First-principles data

Formula; Symmetry; System; Functional; Remark; Result; expt.
magnesium mercury zinc sulfide (MgHg₃Zn₂S₆); Cm; point defect V_{S}⁰ (next to 3 Hg and 1 Zn), 36-atom cell; N12; -; "calculated largest spacing between adjacent energy levels near the Fermi level 1.363 eV; calculated energy of the lowest unoccupied state relative to the highest occupied state 1.363 eV"; -
K2PbZrSe4; P2/m; Rb substituting for K (site 1 of 2), 1 in 8; HSEsol; -; "calculated largest spacing between adjacent energy levels near the Fermi level 0.973 eV; calculated energy of the lowest unoccupied state relative to the highest occupied state 0.973 eV"; -
Ga₄AsSb₃; Cm; point defect Al_{Ga} (site 2 of 6), 6.25% Al; evGW0@r2SCAN; -; "calculated largest spacing between adjacent energy levels near the Fermi level 0.726 eV; calculated energy of the lowest unoccupied state relative to the highest occupied state 0.726 eV"; undoped GaAs0.25Sb0.75 (alloy, F-43m): band gap 0.68 eV (polycrystal, 300 K, optical)
AsS; P2₁2₁2₁; point defect Asᵢ⁰, 32-atom cell; HISS; doubtful; calculated largest spacing between adjacent energy levels near the Fermi level 1.349 eV; undoped AsS (α-realgar, P21/c): band gap 2.4 eV
ZnLiFrPo₂; I4̄m2; point defect S_{Po}, 1 in 10; HSE06; -; "calculated largest spacing between adjacent energy levels near the Fermi level 1.330 eV; calculated energy of the lowest unoccupied state relative to the highest occupied state 1.330 eV"; -
scandium indium nitride (Sc₇InN₈); Pmmm; -; HISS; -; "calculated largest spacing between adjacent energy levels near the Fermi level 1.883 eV; calculated energy of the lowest unoccupied state relative to the highest occupied state 1.883 eV"; -
calcium gallium oxide (CaGa₄O₇); C2/c; point defect Be_{Ga} (site 2 of 2), 1 in 8; HISS; -; "calculated largest spacing between adjacent energy levels near the Fermi level 4.143 eV; calculated energy of the lowest unoccupied state relative to the highest occupied state 0.758 eV; net spin magnetisation per cell 1 μB; largest atomic spin magnetic moment 0.694 μB"; -
Ga₂In₂S₃Se; R3m; -; AK13; -; "calculated largest spacing between adjacent energy levels near the Fermi level 1.956 eV; calculated energy of the lowest unoccupied state relative to the highest occupied state 1.956 eV"; -
hafnium tin oxide (HfSnO₄); Pmmm; point defect Cl_{O} (next to 1 Hf and 2 Sn), 6.25% Cl; HSE06; -; "calculated largest spacing between adjacent energy levels near the Fermi level 2.968 eV; calculated energy of the lowest unoccupied state relative to the highest occupied state 0.000 eV"; -
In₂GeSiO₇; Cm; -; RS-DDH; -; "calculated largest spacing between adjacent energy levels near the Fermi level 5.445 eV; calculated energy of the lowest unoccupied state relative to the highest occupied state 5.445 eV"; -
zirconium tungsten oxide (ZrW₂O₈); Pmn2₁; point defect Ta_{Zr}, 1 in 4; r2SCANh; -; "calculated largest spacing between adjacent energy levels near the Fermi level 3.918 eV; net spin magnetisation per cell 1 μB; largest atomic spin magnetic moment 0.263 μB"; undoped ZrW2O8 (P213): band gap 4.0 eV (powder)
intermetallic Nb₂Co₂GaBi; I4̄2d; point defect V_{Ga}⁰, 24-atom cell; HSE06; -; "calculated largest spacing between adjacent energy levels near the Fermi level 0.374 eV; calculated energy of the lowest unoccupied state relative to the highest occupied state 0.000 eV"; -